Calculated properties

Task: estimate the DFT (PBEsol) result for AlScN2 (R3m) (+0.5% [1-100] uniaxial strain) (remark: doubtful).
Answer: mean electron mass 1.69 electron masses

Task: estimate the GLLB-SC result for zinc-blende aluminum antimonide (+0.75% [111] uniaxial strain).
Answer: mean electron mass 0.35 electron masses
Measurements on unstrained AlSb (F-43m) find an electron mass of 0.3 m_e (optical).

Task: estimate the DFT (PBEsol) result for delafossite CuInO2 (remark: doubtful).
Answer: mean electron mass 0.49 electron masses

Q: What does DFT (PBEsol) give for InPS4 (I-4)?
A: The mean electron mass is 0.35 electron masses.